| Formula | System | Functional | Remark | ΔE (Pup state minus P_down state) [J/m²] |
|---|---|---|---|---|
| (0001)-oriented wurtzite Al₀.₆₇Sc₀.₃₃N between shorted (111)-oriented platinum electrodes | 8 cation planes thick, ordered alloy with zigzag chains of the rarer cation, fcc Pt strained to fit the film, single domain, with In in place of all the outermost cations at its top interface | RPBE on r2SCAN+rVV10 geometries | not checked against measurements; an interface reacted | -1.42 |